When a shorted MIM structure with cobalt-terminated CoAl(001) plates and a (001)-oriented P4mm BaTiO3 insulator (16 cation planes thick, ending in TiO2 below and BaO above, CsCl-type CoAl strained to fit the film, abrupt single-domain model) is calculated with PBEsol on r²SCAN+rVV10 geometries (remark: not checked against measurements; carriers spilled into the film in r2SCAN+rVV10, so barriers and fields reflect a pinned band edge, not the interface; sensitive to spin; such voltages were far off in lab checks, mostly with the wrong sign), the built-in potential Vbi (n-type Schottky barrier at the top electrode minus that at the bottom, at D = 0) is -0.06 V. We ran CCSD(T)//ωB97X-D3(BJ) on the gas-phase DI process e⁻ + Ir(SiH3)(CO) → 2e⁻ + Ir(CO)⁺ + SiH3 (remark: not checked against measurements; includes a large, rough spin-orbit shift) and found that its reaction threshold energy from thermochemistry at 0 K is 11.60 eV. When O at the Σ5 (310)[001] symmetric tilt grain boundary in fcc Ir (one solute atom per 0.94 nm²) is calculated with PBEsol (remark: only its sign in r2SCAN was checked against measurements), the solute-induced change in the work of separation per solute atom in the Rice-Wang model, lowest-energy site on either fracture surface (negative = embrittling) is -3.00 eV. When a surface O atom (bonded to Si, and to Si of the adsorbate; level with the adsorbate-free surface's top heavy atom) beside the adsorbed product of the step O-SiMe2(NMe2)* + O3 → O-SiMe2(NMeCH2-OOOH)* (earlier: SiMe2(NMe2)2 binds at O-H and loses NMe2 as HNMe2) on α-cristobalite SiO2(101) slab with single (Q3) silanols at a coverage of 4.9 nm⁻² (coverage 0.61 per nm²) is calculated with r²SCAN+rVV10 (remark: the product may have lower forms), the internuclear distance of the oxygen-silicon bond is 1.61 Å and the substrate–adsorbate bond distance d(O–Si) is 1.64 Å. We ran r2SCAN on S_Al substitution at the Σ3 (112)[1-10] STGB in CsCl-type NiAl (1.24 solute atoms per nm²) (remark: not checked against measurements) and found that its segregation energy from the same sort of site in bulk NiAl (negative if bound) at the most stable site is -0.82 eV. We ran optB88-vdW//rev-vdW-DF2 on the reaction Ru(cod)(CO)3* → Ru(CO)3* + cod* on Ru(0001) (cod: 1,5-cyclooctadiene) (remark: the same calculation in rev-vdW-DF2 missed its lab check) and found that its energy of the activated complex relative to the reactant in the gas phase is -1.71 eV. We ran PBEsol on HSE06 geometries on a missing C atom in 3C-CSi (3C polytype, charge +1, spin 1/2, about Cs symmetry, nucleus: C with 4 Si at 1.86 to 1.89 Å, 1.86 Å from the atom with the most spin, mean of 4 alike) (remark: not a gapped ground state in this method) and found that its isotropic HFCC for ¹³C is 8.82 MHz, its dipolar ¹³C hyperfine coupling constant T (A∥ = a_iso + 2T) is 1.30 MHz and its site spin magnetisation (Voronoi-cell integration) is 0.015 electrons. We ran rev-vdW-DF2//r²SCAN+rVV10 on HCHO adsorbed on the hydroxylated monoclinic ZrO2 (-111) surface (4.5 bridging OH/nm²) (coverage 0.75 per nm², intact) (remark: not checked against measurements; a bond of the surface opens) and found that its E_slab+ads − E_slab − E_ads,free is -1.35 eV.